Computed values

With r2SCAN, we obtain for an In atom (bonded to 5 O at 2.05 to 2.19 Å) in amorphous InGaO_x (In/Ga = 1/5) (defect-free, melt-quenched sample 5) (remark: such values missed their lab check, which had only other elements; a learned potential made the glass) a ¹¹⁵In NMR quadrupolar coupling parameter C_Q of 137 MHz and an asymmetry ηQ of the quadrupole coupling tensor of 0.70.
With r2SCAN, we obtain for cubic elemental ruthenium (space group Fm-3m) ((110)[1-10] shear loading, all other σij = 0) a length of the most stretched Ru–Ru bond at 0% shear strain of 2.676 Å, a length of the most stretched Ru–Ru bond at 1.4% shear strain of 2.686 Å, a length of the most stretched Ru–Ru bond at 3.5% shear strain of 2.700 Å, a length of the most stretched Ru–Ru bond at 7% shear strain of 2.726 Å and a length of the most stretched Ru–Ru bond at 10.5% shear strain of 2.753 Å.
Calculations on interstitial H near the interface of pseudomorphic Ge on Si(001) (interface 1, 4.1 Å deep in Si, 2 bonded Si neighbours when charged +1, 1 when charged -1) with HSE06 (remark: one site in one model; one charge is only metastable; its depth differs with its charge; this method missed its lab check) yield a (+1/-1) charge transition level above the Si VBM of 0.79 eV and a separation of the Si conduction-band bottom from the +1/-1 charge-state transition level, E_CBM − ε of 0.34 eV.
With r2SCAN+rVV10, we obtain for ZrCl4 adsorbed on Br-terminated Si(100)-(2×1) with one Br per dimer atom (molecularly adsorbed at 0.85 per nm²) an adsorbate charge state from Bader charge analysis (net charge, electron gain negative) of -0.01 e and an adsorption-induced vacuum level shift of 0.17 eV.
With HSE06-D3(BJ)//r2SCAN+rVV10, we obtain for the reaction Co(CO)2* + 2 Cl* → CoCl2(CO)2(g) at the added Co atom (originally bonded to 4 Cl) on CoCl2(10-14) with one added CoCl2 unit (simulation cell with a 1.49 nm² cross-section parallel to the surface) (remark: not checked against measurements; another spin state is close in energy) a ΔE_des of the etch product of 1.55 eV.
With r2SCAN, we obtain for an O atom (neighbours Ga at 1.82 Å (which has 4 O), Zn at 1.99 Å (3 O), In at 2.11 Å (5 O); 3.1 Å from the defect) at an O vacancy with one H 2.5 Å away (charge 0; as H on metal; the missing O was bonded to 1 Ga and 2 Zn; the metals nearest to the vacant site are Ga at 1.7 Å, Zn at 1.8 Å, Zn at 2.2 Å, Ga at 3.5 Å and Zn at 3.6 Å) in reduced-density amorphous InGaZnO4 (ρ = 5.24 g cm⁻³) (remark: a learned potential made the glass; this form is never the stable one in HSE06) a Ns↑ − Ns↓ in the atom's PAW sphere of 0.005 electrons and a l = 1 projected spin population in the atom's PAW augmentation sphere of 0.046 electrons.
Calculations on the band of the antisymmetric C-H stretch of CH3 bonded to Si (6 modes per cell) at the reacting site after the step O-H* + SiMe3(NMe2) → O-SiMe3* + HNMe2 on hydroxyl-bearing (111) face of Y2O3 (bixbyite structure) with 3.1 OH per nm² in bridging sites (cell covering 1.9 square nanometres) with PBEsol (remark: the product may have lower forms) yield an average length of the bonds undergoing the stretching vibration of 1.106 Å.
With transition-state theory on rev-vdW-DF2//r2SCAN+rVV10, we obtain for the reaction As(CH3)3(g) → As(CH3)2* + CH3* (dissociative adsorption; As(CH3)2 goes to the P atom and CH3 to the Ga atom) at two bonded surface atoms (bare Ga and bare P) on bare GaP (110) surface (calculated in a cell of 1.25 square nanometers) (remark: r2SCAN+rVV10 missed its lab check on barriers; a higher saddle may lie on the way) a log10 of the barrier-crossing rate in s⁻¹ per vacant site from the gas phase at 400 °C and 1 Torr of -8.1, a log10 of the barrier-crossing rate in s⁻¹ per vacant site from the gas phase at 550 °C and 1 Torr of -6.3, a log10 of the barrier-crossing rate in s⁻¹ per vacant site from the gas phase at 700 °C and 1 Torr of -5.0, a log10 k for the surface reaction of the adsorbed reactant (k in s⁻¹, 400 °C) of -3.9, a log10 k for the surface reaction of the adsorbed reactant (k in s⁻¹, 550 °C) of -0.8 and a log10 k for the surface reaction of the adsorbed reactant (k in s⁻¹, 700 °C) of 1.3.